Simulation summary

Al interstitial in a-HfSiO4, q = +1, mean over supercells | HSE06 on r2SCAN geometries (remark: not checked against measurements; a learned potential made the glass) | diffusion barrier for 10 Å of travel starting at the global-minimum site: 2.54 eV
gaseous Ta(SiMe3)Cl4, name: tetrachloro(trimethylsilyl)tantalum | binary-encounter-Bethe (BEB) theory on Hartree-Fock orbitals with an ωB97M-V threshold (remark: not checked against measurements; Hartree-Fock's electronic state may differ from DFT's) | total EI cross section (10 eV): 0.185 Å² | total EI cross section (12 eV): 0.557 Å² | total EI cross section (15 eV): 2.80 Å² | total EI cross section (20 eV): 9.56 Å² | total EI cross section (30 eV): 18.7 Å² | total EI cross section (50 eV): 26.0 Å²